According to r2SCAN, rhombohedral Na<sub>2</sub>Pt<sub>3</sub>Ga (space group R-3m) has an average partial charge on sodium by Bader partitioning of 0.82 e, an average partial charge on platinum by Bader partitioning of -0.74 e and an average partial charge on gallium by Bader partitioning of 0.59 e.
At the r2SCAN level, LaMg2Rh2 (space group P4/mbm) shows an average partial charge on lanthanum by Bader partitioning of 1.05 e, an average partial charge on magnesium by Bader partitioning of 1.52 e and an average partial charge on rhodium by Bader partitioning of -2.04 e.
According to r2SCAN, tetragonal Sr<sub>2</sub>TiPd<sub>3</sub>As<sub>4</sub> (space group P-4m2) has an average partial charge on strontium by Bader partitioning of 1.42 e, an average partial charge on titanium by Bader partitioning of 1.37 e, an average partial charge on palladium by Bader partitioning of -0.51 e and an average partial charge on arsenic by Bader partitioning of -0.67 e.
At the r2SCAN level, hexagonal Mn<sub>3</sub>Pd<sub>2</sub>Au<sub>3</sub> (space group P-62m) shows an average partial charge on manganese by Bader partitioning of 0.94 e, an average partial charge on palladium by Bader partitioning of -0.65 e and an average partial charge on gold by Bader partitioning of -0.50 e.
According to r2SCAN, LuBiO4 (space group P21/c) has an average partial charge on lutetium by Bader partitioning of 2.26 e, an average partial charge on bismuth by Bader partitioning of 2.63 e and an average partial charge on oxygen by Bader partitioning of -1.22 e.
According to r2SCAN, tetragonal Ba<sub>2</sub>PdPt<sub>3</sub>Ga<sub>4</sub> (space group P-4m2) has an average partial charge on barium by Bader partitioning of 1.30 e, an average partial charge on palladium by Bader partitioning of -0.60 e, an average partial charge on platinum by Bader partitioning of -1.24 e and an average partial charge on gallium by Bader partitioning of 0.43 e.
At the r²SCAN+rVV10 level, rhombohedral C<sub>12</sub>H<sub>24</sub>B<sub>2</sub>F<sub>8</sub>GdNa<sub>5</sub>O<sub>21</sub> (space group R32) shows an average partial charge on fluorine by Bader partitioning of -0.87 e.
According to r2SCAN, ScRh2 (space group Fd-3m) has an average partial charge on scandium by Bader partitioning of 1.62 e and an average partial charge on rhodium by Bader partitioning of -0.81 e.
According to r2SCAN, Mg3RhIn2 (space group Cmmm) has an average partial charge on magnesium by Bader partitioning of 1.52 e, an average partial charge on rhodium by Bader partitioning of -2.48 e and an average partial charge on indium by Bader partitioning of -1.04 e.
According to r2SCAN, tetragonal SrLaB<sub>12</sub> (space group P4/mmm) has an average partial charge on strontium by Bader partitioning of 1.51 e, an average partial charge on lanthanum by Bader partitioning of 1.80 e and an average partial charge on boron by Bader partitioning of -0.28 e.
At the r2SCAN level, tetragonal Ag<sub>4</sub>SnSb (space group P4mm) shows an average partial charge on silver by Bader partitioning of -0.08 e, an average partial charge on tin by Bader partitioning of 0.30 e and an average partial charge on antimony by Bader partitioning of 0.01 e.
According to r²SCAN+U, trigonal Na<sub>4</sub>Ce<sub>2</sub>Cl<sub>9</sub> (space group P-3c1) has an average partial charge on sodium by Bader partitioning of 0.89 e, an average partial charge on cerium by Bader partitioning of 1.87 e and an average partial charge on chlorine by Bader partitioning of -0.81 e.
At the r2SCAN level, IrCu3 (space group P4/nmm) shows an average partial charge on iridium by Bader partitioning of -0.15 e and an average partial charge on copper by Bader partitioning of 0.05 e.
According to r2SCAN, Sc2NiB6 (space group Pbam) has an average partial charge on scandium by Bader partitioning of 1.64 e, an average partial charge on nickel by Bader partitioning of 0.17 e and an average partial charge on boron by Bader partitioning of -0.58 e.
At the r²SCAN+U level, cubic Mn<sub>3</sub>B<sub>7</sub>O<sub>13</sub>I (Mn-I boracite) (space group F-43c) shows an average partial charge on manganese by Bader partitioning of 1.53 e, an average partial charge on boron by Bader partitioning of 2.43 e, an average partial charge on oxygen by Bader partitioning of -1.61 e and an average partial charge on iodine by Bader partitioning of -0.65 e.
According to r2SCAN, orthorhombic Pd<sub>8</sub>In<sub>2</sub>Al (space group Immm) has an average partial charge on palladium by Bader partitioning of -0.44 e, an average partial charge on indium by Bader partitioning of 0.80 e and an average partial charge on aluminum by Bader partitioning of 1.92 e.
According to r²SCAN+rVV10, monoclinic NH<sub>4</sub>VO<sub>2</sub>(SO<sub>4</sub>)·3H<sub>2</sub>O (space group P2<sub>1</sub>) has an average partial charge on nitrogen by Bader partitioning of -1.16 e, an average partial charge on hydrogen by Bader partitioning of 0.58 e, an average partial charge on vanadium by Bader partitioning of 2.30 e, an average partial charge on sulfur by Bader partitioning of 4.08 e and an average partial charge on oxygen by Bader partitioning of -1.23 e.
According to r²SCAN+U, triclinic Li<sub>6</sub>FeV<sub>3</sub>(PO<sub>4</sub>)<sub>6</sub> (space group P1) has an average partial charge on lithium by Bader partitioning of 0.92 e, an average partial charge on iron by Bader partitioning of 2.06 e, an average partial charge on vanadium by Bader partitioning of 2.07 e, an average partial charge on phosphorus by Bader partitioning of 3.89 e and an average partial charge on oxygen by Bader partitioning of -1.55 e.
According to r²SCAN+rVV10, Fr2Ag2HfSe4 (space group C222) has an average partial charge on francium by Bader partitioning of 0.80 e, an average partial charge on silver by Bader partitioning of 0.21 e, an average partial charge on hafnium by Bader partitioning of 1.91 e and an average partial charge on selenium by Bader partitioning of -0.98 e.
According to r2SCAN, Mg2Pt3O8 (space group C2/m) has an average partial charge on magnesium by Bader partitioning of 1.77 e, an average partial charge on platinum by Bader partitioning of 1.60 e and an average partial charge on oxygen by Bader partitioning of -1.04 e.
At the r²SCAN+U+rVV10 level, triclinic Bi<sub>2</sub>CuF<sub>12</sub> (space group P-1) shows an average partial charge on bismuth by Bader partitioning of 3.00 e, an average partial charge on copper by Bader partitioning of 1.52 e and an average partial charge on fluorine by Bader partitioning of -0.63 e.
At the r2SCAN level, rhombohedral PdTi<sub>3</sub>S<sub>6</sub> (space group R-3) shows an average partial charge on palladium by Bader partitioning of 0.41 e, an average partial charge on titanium by Bader partitioning of 1.79 e and an average partial charge on sulfur by Bader partitioning of -0.96 e.
At the r2SCAN level, orthorhombic SrCa<sub>2</sub>Ge<sub>4</sub> (space group Immm) shows an average partial charge on strontium by Bader partitioning of 1.37 e, an average partial charge on calcium by Bader partitioning of 1.35 e and an average partial charge on germanium by Bader partitioning of -1.02 e.
According to r2SCAN, TbRh3B (space group Pm-3m) has an average partial charge on terbium by Bader partitioning of 1.63 e, an average partial charge on rhodium by Bader partitioning of -0.52 e and an average partial charge on boron by Bader partitioning of -0.07 e.
At the r2SCAN level, rhombohedral Li<sub>2</sub>BaIn<sub>2</sub>Sn<sub>2</sub> (space group R-3m) shows an average partial charge on lithium by Bader partitioning of 0.87 e, an average partial charge on barium by Bader partitioning of 1.26 e, an average partial charge on indium by Bader partitioning of -0.47 e and an average partial charge on tin by Bader partitioning of -1.02 e.
According to r2SCAN, PdSeO3 (space group Pnma) has an average partial charge on palladium by Bader partitioning of 0.99 e, an average partial charge on selenium by Bader partitioning of 2.07 e and an average partial charge on oxygen by Bader partitioning of -1.02 e.
At the r²SCAN+rVV10 level, hexagonal RbMn<sub>3</sub>Sb<sub>5</sub> (space group P6/mmm) shows an average partial charge on rubidium by Bader partitioning of 0.79 e, an average partial charge on manganese by Bader partitioning of 0.38 e and an average partial charge on antimony by Bader partitioning of -0.38 e.
According to r²SCAN+U, orthorhombic Sr<sub>2</sub>CoGaO<sub>5</sub> (space group Cmc2<sub>1</sub>) has an average partial charge on strontium by Bader partitioning of 1.60 e, an average partial charge on cobalt by Bader partitioning of 1.58 e, an average partial charge on gallium by Bader partitioning of 1.87 e and an average partial charge on oxygen by Bader partitioning of -1.33 e.
At the r2SCAN level, monoclinic Li<sub>3</sub>Rh<sub>2</sub>PuS<sub>6</sub> (space group C2/m) shows an average partial charge on lithium by Bader partitioning of 0.90 e, an average partial charge on rhodium by Bader partitioning of 0.59 e, an average partial charge on plutonium by Bader partitioning of 1.77 e and an average partial charge on sulfur by Bader partitioning of -0.94 e.
According to r²SCAN+U, trigonal AcMnAsO<sub>6</sub> (space group P312) has an average partial charge on manganese by Bader partitioning of 2.01 e, an average partial charge on actinium by Bader partitioning of 2.43 e, an average partial charge on arsenic by Bader partitioning of 2.88 e and an average partial charge on oxygen by Bader partitioning of -1.22 e.
At the r²SCAN+rVV10 level, SrGa2As2 (space group R-3m) shows an average partial charge on strontium by Bader partitioning of 1.39 e, an average partial charge on gallium by Bader partitioning of 0.52 e and an average partial charge on arsenic by Bader partitioning of -1.22 e.
According to r2SCAN, orthorhombic Sc<sub>3</sub>CrC<sub>4</sub> (space group Immm) has an average partial charge on scandium by Bader partitioning of 1.65 e, an average partial charge on chromium by Bader partitioning of 0.62 e and an average partial charge on carbon by Bader partitioning of -1.39 e.